Computed values

Al substituting for Ru at the coincidence interface of RuAl(110) with Ti-terminated TiN(111), one antisite atom per 1.64 nm², matched at 13:21 surface cells, rotated by 11.3°, TiN strained by 1.7% and -1.2% by DFT (r2SCAN) (remark: not checked against measurements; an idealized interface, with no sites tried inside the TiN; the conductor would break within itself first) → free-surface segregation energy from a substitutional site in bulk RuAl (negative if bound) (antisite atom on the TiN fracture surface) 0.76 eV
Mo substituting for Al at the coincidence interface of RuAl(110) with O-terminated α-quartz SiO2(0001), one solute atom per 1.26 nm², matched at 10:6 surface cells, rotated by 0°, SiO2 strained by 1.1% and -1% by DFT (r2SCAN) (remark: not checked against measurements; an idealized interface, with no sites tried inside the SiO2; the partner has distorted; may not be fully relaxed; the host has moments that may be an artifact; the interface was relaxed in a higher electronic state; the conductor would break within itself first; the fracture surfaces are metastable; the bare oxygen-rich face may have a lower form) → E_seg,FS (substitutional site in bulk RuAl, solute on the RuAl fracture surface, negative if favourable) 0.51 eV